[HSE06 with spin–orbit coupling] InAlP (In fraction 0.625)/InAlAs (In fraction 0.875) heterojunction, strained to InP (110): CBO (second layer − the first layer) = -0.535 eV, VBO (first layer − the second layer) = -0.612 eV, calculated band gap of the first layer = 1.77 eV, calculated band gap of the second layer = 0.625 eV
[HSE06 with spin–orbit coupling] Cd0.5Mg0.5Se/MgSe on InP(001): CBO (second layer − the first layer) = 0.712 eV, VBO (first layer − the second layer) = 0.484 eV, calculated band gap of the first layer = 2.33 eV, calculated band gap of the second layer = 3.52 eV
[HSE06 with spin–orbit coupling] Al₀.₂₅Ga₀.₇₅As₀.₈₇₅P₀.₁₂₅/AlAsP (P fraction 0.3125) heterojunction, strained to AlAs₀.₆₈₇₅P₀.₃₁₂₅ (001): CBO (second layer − the first layer) = -0.327 eV, VBO (first layer − the second layer) = 0.543 eV, calculated band gap of the first layer = 1.79 eV, calculated band gap of the second layer = 2.01 eV
[HSE06 with spin–orbit coupling] InAs/InAlSb (In fraction 0.1875) heterojunction, strained to InAs (001): CBO (second layer − the first layer) = 1.35 eV, VBO (first layer − the second layer) = -0.376 eV, calculated band gap of the first layer = 0.300 eV, calculated band gap of the second layer = 1.27 eV
[HSE06 with spin–orbit coupling] Ge/Si0.3125Ge0.6875 on Si0.125Ge0.875(001): CBO (second layer − the first layer) = -0.127 eV, VBO (first layer − the second layer) = 0.248 eV, calculated band gap of the first layer = 0.707 eV, calculated band gap of the second layer = 0.827 eV
[HSE06 with spin–orbit coupling] In0.375Ga0.625As0.125Sb0.875/Al0.4375Ga0.5625As0.125Sb0.875 on In0.375Ga0.625As0.125Sb0.875(001): CBO (second layer − the first layer) = 0.481 eV, VBO (first layer − the second layer) = 0.110 eV, calculated band gap of the first layer = 0.254 eV, calculated band gap of the second layer = 0.846 eV
[HSE06 with spin–orbit coupling] Ge/AlGaAs (Al fraction 0.875) heterojunction, strained to GaAs (110) (remark: this method failed a lab check: barrier for electrons): CBO (second layer − the first layer) = 0.0814 eV
[HSE06 with spin–orbit coupling] ZnSe/Zn₀.₈₁₂₅Cd₀.₁₈₇₅S₀.₀₆₂₅Se₀.₉₃₇₅ heterojunction, strained to ZnSe (110): CBO (second layer − the first layer) = -0.157 eV, VBO (first layer − the second layer) = -0.0461 eV, calculated band gap of the first layer = 2.32 eV, calculated band gap of the second layer = 2.12 eV
[HSE06 with spin–orbit coupling] AlGaP (Al fraction 0.1875)/AlAs heterojunction, strained to GaAs₀.₂₅P₀.₇₅ (001): CBO (second layer − the first layer) = -0.288 eV, VBO (first layer − the second layer) = -0.140 eV, calculated band gap of the first layer = 2.14 eV, calculated band gap of the second layer = 1.71 eV
[a dielectric-dependent hybrid with spin–orbit coupling] SrGeO₃/CaSnO₃ heterojunction, strained to SrTiO₃ (001) (remark: this method failed a lab check: barrier for electrons): CBO (second layer − the first layer) = 2.21 eV
[HSE06 with spin–orbit coupling] SiGe (Ge fraction 0.9375)/SiGe (Ge fraction 0.78125) heterojunction, strained to Si₀.₂₁₈₇₅Ge₀.₇₈₁₂₅ (001): CBO (second layer − the first layer) = -0.00706 eV, VBO (first layer − the second layer) = 0.162 eV, calculated band gap of the first layer = 0.778 eV, calculated band gap of the second layer = 0.933 eV
[HSE06 with spin–orbit coupling] AlN/AlGaN (Al fraction 0.6875) heterojunction, strained to AlN (0001): CBO (second layer − the first layer) = -0.562 eV, calculated band gap of the first layer = 5.64 eV, calculated band gap of the second layer = 4.80 eV
[HSE06 with spin–orbit coupling] InGaP (In fraction 0.5)/In₀.₁₈₇₅Al₀.₅Ga₀.₃₁₂₅P heterojunction, strained to GaAs (001): CBO (second layer − the first layer) = -0.155 eV, VBO (first layer − the second layer) = 0.189 eV, calculated band gap of the first layer = 1.94 eV, calculated band gap of the second layer = 1.97 eV
[a dielectric-dependent hybrid with spin–orbit coupling] Y₀.₅Bi₀.₅ScO₃/PbSnO₃ heterojunction, strained to PbSnO₃ (001) (remark: this method failed a lab check: barrier for electrons): CBO (second layer − the first layer) = -1.17 eV
[HSE06 with spin–orbit coupling] GaAsSb (Sb fraction 0.5625)/InAsSb (Sb fraction 0.0625) heterojunction, strained to GaSb (110): CBO (second layer − the first layer) = -0.271 eV, VBO (first layer − the second layer) = 0.417 eV, calculated band gap of the first layer = 0.0642 eV, calculated band gap of the second layer = 0.209 eV
[HSE06 with spin–orbit coupling] ZnCdSe (Zn fraction 0.4375)/Hg₀.₅Zn₀.₀₆₂₅Mg₀.₄₃₇₅Se heterojunction, strained to InP (001): CBO (second layer − the first layer) = -0.359 eV, VBO (first layer − the second layer) = -0.0403 eV, calculated band gap of the first layer = 1.68 eV, calculated band gap of the second layer = 1.29 eV